Computed values

We ran rMS-RPBEl on rhodium at the cobalt position in PdCoO2 delafossite (1 in 7) and found that its density of states within about 0.4 eV of the Fermi level is 0.180 states/eV per atom. We ran DFT (r2SCAN) on carbon at the nitrogen position in Zr5Ge3N (P63/mcm) (1 in 4) and found that its density of states within about 0.4 eV of the Fermi level is 0.444 states/eV per atom. When aluminum at the iron position in FeIrPt6 (C2/m) (1 in 4) is calculated with DFT (r2SCAN), the density of states within about 0.4 eV of the Fermi level is 0.737 states/eV per atom, the spin polarisation near the Fermi level is 2.58 %, the net spin moment of the cell is 15 μB and the largest spin moment on one atom is 3.575 μB. We ran DFT (r2SCAN) on magnesium at the tin position in Cu2SnTe3 (Cm) (1 in 5) and found that its density of states within about 0.4 eV of the Fermi level is 0.294 states/eV per atom. We ran DFT (PBEsol) on La2Cu2O5 (Pbam) and found that its density of states within about 0.4 eV of the Fermi level is 0.246 states/eV per atom. We ran rev-vdW-DF2 on HfSeTe (P2/m) and found that its density of states within about 0.4 eV of the Fermi level is 0.209 states/eV per atom. When La3Ga4Cl (I4/mcm) is calculated with DFT (PBEsol), the density of states within about 0.4 eV of the Fermi level is 0.413 states/eV per atom. We ran OFR2 on Ca4Zr3TaN8 (R-3m) and found that its density of states within about 0.4 eV of the Fermi level is 0.135 states/eV per atom. When TiRh5As (P4/mmm) is calculated with rev-vdW-DF2, the density of states within about 0.4 eV of the Fermi level is 0.818 states/eV per atom. We ran hybrid DFT (HSE06) on a neutral indium-on-selenium antisite in In4Sb3Se (I-42m) (32-atom cell) and found that its density of states within about 0.4 eV of the Fermi level is 0.130 states/eV per atom. When bismuth at the antimony position in Pd2SbTe3 (P-3) (1 in 6) is calculated with hybrid DFT (HSE06), the density of states within about 0.4 eV of the Fermi level is 0.378 states/eV per atom. We ran hybrid DFT (HSE06) on La2Ni4AgSi3 (P-4m2) and found that its density of states within about 0.4 eV of the Fermi level is 0.494 states/eV per atom.